Computed values

Calculations on the Cu Σ3(111) GB with O substituting for Cu at the tight site in a 7× supercell with r2SCAN yield an energy of segregation per defect of 0.23 eV, a GB energy of 0.12 J/m2, an excess volume per unit area of 0.241 Å and a specific resistance of 0.434 fΩ m².
Calculations on a Σ9(114) grain boundary in Mo with O for its tight atom with r2SCAN yield an energy of segregation per defect of -2.06 eV, a GB energy of 0.55 J/m2, an excess volume per unit area of 0.610 Å and a specific resistance of 1.054 fΩ m².